First-principles data

At the scalar-relativistic PBE0 level, a free pair of neutral silicon and tungsten atoms (collision treated classically, repulsive wall only, lowest state found, as a function of relative translational energy) (remark: not checked against measurements) shows a σ_MT(E = 100 eV) of 3.93 Å², a σ_MT(E = 300 eV) of 2.42 Å², a σ_MT(E = 1000 eV) of 1.25 Å² and a σ_MT(E = 3000 eV) of 0.636 Å².
At the rev-vdW-DF2 level, Mo(NH)(OH)Cl_ads → Mo(NH)Cl_ads + OH_ads on Mo2N(001) (β phase, Mo/N surface termination) (remark: this method missed its lab check) shows an E_a from the adsorbed reactant of 0.63 eV.
According to ωB97M-V/SMD//B3LYP-D4, Si–O bond cleavage in Si(NH2)(OH)2-OSiH3 (silicon oxynitride cluster model) via acid hydrolysis with H3O⁺ in water (microsolvated by 3 extra waters, 1 mol/L etchant, associative route) (remark: this method missed its lab check; probably overstates the barrier, as another protonated group would leave first) has a free energy of activation ΔG_act (25 °C, max. rise from reactants or any prior minimum) of 30.8 kJ/mol, a decadic logarithm of the Eyring–Polanyi rate per bond in s⁻¹ at 25 °C with etchant at 1 mol dm⁻³ of 7.4 and a log_10 of the second-order transition-state theory rate constant per bond in M⁻¹ s⁻¹ (25 °C, dilute limit) of 8.8.
According to HSE06 (relaxed in HSE06), interstitial H in amorphous In-Ga-Zn oxide (In:Ga:Zn = 2:3:1) (174-atom sample no. 7) (remark: a learned potential made the glass; not checked against measurements; the RPA puts such levels lower in energy) has an energy below the CB edge at which the formation energies of the most stable +1 site and the most stable -1 site cross (hydride only for charge -1) of -0.73 eV and an E_CBM − ε(+1/-1), each charge state in its own ground-state site of -0.65 eV.
According to ωB97M-V//ωB97X-D3(BJ), electron-attachment-induced NH2 loss from gas-phase MoF3(NH2) giving MoF3⁻ (remark: not checked against measurements; a ground state's spin is unsure) has an E_th (thermochemical, 0 K) of 1.68 eV.
At the DFT (r2SCAN) level, an O atom (bonded to 3 Zn; to 4 Zn without the defect; 3.41 Å from the defect) at an O vacancy holding one H (charge +1; as H on metal; the missing O was bonded to 1 Ga and 3 Zn; nearest metals Ga at 1.8 Å, Zn at 1.9 Å, Zn at 2.4 Å, Zn at 3.0 Å and Zn at 3.2 Å) in amorphous Ga-Zn oxide (Ga:Zn = 1:2) (remark: such values missed their lab check; a learned potential made the glass; the sign means little, as η is near 1) shows an oxygen-17 quadrupolar coupling C_Q of 3.33 MHz and an EFG asymmetry parameter η of 0.95.
According to B3LYP-D4/C-PCM, the third intermediate in the aqueous cleavage of the Si-O bond of SiF3-OSi(OH)3 (a cluster model of SiO2) by HF with H3O⁺ (3 further explicit waters, etchant at 1 mol/L, its parts already together, associative path; at this point: adduct) has a silicon–oxygen separation along the bond to the leaving group of 1.918 Å.
At the LC-ωPBE-D3(BJ)/SMD//B3LYP-D4 level, the aqueous cleavage of the Ti-N bond of Ti(OH)3-NHTi(OH)3 (a cluster model of the oxidised surface of a nitride of Ti) by acid hydrolysis with H3O⁺ (3 further explicit waters, etchant at 1 mol/L, hydrolysis) (remark: this method missed its lab check; the change with temperature is unreliable; the metal has fewer neighbors than in many solids, so may react far more easily than its film; the metal may hold too few waters; ωB97M-V's barriers on metals are below measured ones; forms with a further bridge, which can be much lower, were left out) shows a decadic logarithm of the Eyring–Polanyi rate per bond in s⁻¹ at 80 °C with etchant at 1 mol dm⁻³ of 9.2 and a decadic logarithm of the Eyring–Polanyi rate per bond in s⁻¹ at 160 °C with etchant at 1 mol dm⁻³ of 10.2.